Simulation summary

tetragonal AgGaSnSe$_4$ (I-4)
functional: r2SCAN+rVV10
rms displacement along one axis at 298 K (Ag): 0.162 Å
rms displacement along one axis at 298 K (Ga): 0.123 Å
rms displacement along one axis at 298 K (Sn): 0.111 Å
rms displacement along one axis at 298 K (Se): 0.123 Å

LiPN2 (I-42d), electrons
functional: r2SCAN+SOC
Seebeck coefficient at 600 K (doping 1e+18 per cm³): -480 μV/K
Seebeck coefficient at 600 K (doping 1e+19 per cm³): -285 μV/K
Seebeck coefficient at 600 K (doping 1e+20 per cm³): -114 μV/K